1. Be₃HgTe₂S₂ [Cmm2]: GGA-PBEsol (remark: doubtful) mean electronic relative permittivity 8.397, long-wavelength refractive index (mean over directions) 2.898
2. Ba₃Sr₄(101) [I4/mmm], 14.2 Å thick layer: r²SCAN+D4 density of states within about 0.2 eV of the Fermi level 1.458 states/eV per atom